gaseous MnH(CO)⁻, quartet, anion of: carbonylhydridomanganese / ωB97X-D3(BJ) / Hirshfeld charge on Mn: -0.30 e / Hirshfeld charge on H: -0.26 e / carbonyl ligand Hirshfeld charge q(CO): -0.44 e / integrated spin density on the Mn atom (Hirshfeld partitioning): 3.59 / integrated spin density on the H atom (Hirshfeld partitioning): -0.01 / Hirshfeld ρ<sub>s</sub>(CO ligand): -0.58
gaseous MnH(CO), name: carbonylhydridomanganese / ωB97X-D3(BJ) / Hirshfeld charge on Mn: 0.33 e / Hirshfeld charge on H: -0.20 e / carbonyl ligand Hirshfeld charge q(CO): -0.12 e / integrated spin density on the Mn atom (Hirshfeld partitioning): 4.33 / integrated spin density on the H atom (Hirshfeld partitioning): 0.00 / Hirshfeld ρ<sub>s</sub>(CO ligand): -0.33
gaseous MnI(CO)2⁻, quartet, anion of: dicarbonyliodomanganese / ωB97X-D3(BJ) / Hirshfeld charge on Mn: 0.01 e / Hirshfeld charge on I: -0.45 e / net Hirshfeld charge of each carbonyl (CO) ligand: -0.28 e / integrated spin density on the Mn atom (Hirshfeld partitioning): 3.54 / integrated spin density on the I atom (Hirshfeld partitioning): 0.09 / spin population of each coordinated CO from Hirshfeld analysis: -0.32
gaseous Mn(EtCp)⁻, sextet, anion of: (ethylcyclopentadienyl)manganese / ωB97X-D3(BJ) / Hirshfeld charge on Mn: -0.32 e / Hirshfeld partial charge on the C5H4Et ligand: -0.68 e / integrated spin density on the Mn atom (Hirshfeld partitioning): 4.90 / Hirshfeld spin population on the ethylcyclopentadienyl ligand: 0.10
gaseous MnI(CO)4⁻, doublet, anion of: tetracarbonyliodomanganese / ωB97X-D3(BJ) / Hirshfeld charge on Mn: -0.12 e / Hirshfeld charge on I: -0.36 e / minimum Hirshfeld charge on a single CO ligand: -0.16 e / most positive Hirshfeld charge on a single CO ligand: -0.09 e / integrated spin density on the Mn atom (Hirshfeld partitioning): 0.73 / integrated spin density on the I atom (Hirshfeld partitioning): 0.07
gaseous MnCl(CO)5, name: pentacarbonylchloromanganese / ωB97X-D3(BJ) / Hirshfeld charge on Mn: -0.04 e / Hirshfeld charge on Cl: -0.28 e / minimum Hirshfeld charge on a single CO ligand: 0.00 e / most positive Hirshfeld charge on a single CO ligand: 0.08 e
gaseous MnI⁺, sextet, cation of: manganese monoiodide / ωB97X-D3(BJ) / Hirshfeld charge on Mn: 0.93 e / Hirshfeld charge on I: 0.07 e / integrated spin density on the Mn atom (Hirshfeld partitioning): 4.80 / integrated spin density on the I atom (Hirshfeld partitioning): 0.20
gaseous MnH(CO)2⁻, quartet, anion of: dicarbonylhydridomanganese / ωB97X-D3(BJ) / Hirshfeld charge on Mn: -0.09 e / Hirshfeld charge on H: -0.26 e / net Hirshfeld charge of each carbonyl (CO) ligand: -0.33 e / integrated spin density on the Mn atom (Hirshfeld partitioning): 3.70 / integrated spin density on the H atom (Hirshfeld partitioning): 0.01 / spin population of each coordinated CO from Hirshfeld analysis: -0.36